Calculated properties

(101) face of α-cristobalite (SiO2) bearing 4.9 single silanols (≡Si–OH) per square nanometre, reaction O-H* + POCl3 → O-POCl2* + HCl (first ligand exchange), lateral cell size 1.63 nm² / r2SCAN+rVV10 (remark: charges from the smooth valence density) / QTAIM charge on the reacting O atom at the transition state -1.50 e / QTAIM charge on the reacting H atom at the transition state 0.67 e / QTAIM charge on the reacting P atom at the transition state 3.00 e / QTAIM charge on the reacting Cl atom at the transition state -0.53 e